First-principles data

Calculations on MnGaGe (P4/nmm, No. 129) ((100) biaxial strain, ε$_{∥}$ = -3.6%, ε$_{⊥}$ = 0) with r2SCAN yield a net magnetization of 0.86 μ_B/atom. Experimentally, unstrained MnGaGe (Cu2Sb type, P4/nmm) has a saturation moment per atom of 0.553 μB.